DFT-r2SCAN gives the (010) face of Tl₃Pd₅ (#63) a work function φ of 4.23 eV.

rev-vdW-DF2 predicts that the (112̄0) face of BiTe₂ (#164) has a work function φ of 4.57 eV.

DFT-r2SCAN gives the (110) face of Nb₆O₁₃ (#12) a work function φ of 3.68 eV.

DFT-r2SCAN gives the (112̄2) face of Hf₅Si₃N (#193) a work function φ of 3.77 eV.

DFT-r2SCAN gives the (100) surface of CsPd2Rh2O8 (C2/m) a work function φ of 4.69 eV.

DFT (LDA) gives the (101̄2) face of Ni₆GeP₂ (#190) (NSP calculation) a work function φ of 5.02 eV.

DFT-r2SCAN gives the (110) face of Zr₂HfS (#86) a work function φ of 3.25 eV.

DFT-r2SCAN gives the (210) face of half-Heusler SnGaLi (#216) a work function φ of 3.86 eV.